Calculated properties

Calculations on Sn4O2F2IBr (Cmm2) with r2SCAN (remark: doubtful: the cell and its end members may not have kept one structure) yield an E_mix (ref. Sn2OFBr and Sn2OFI, both Cmme) of 2.487 meV per atom.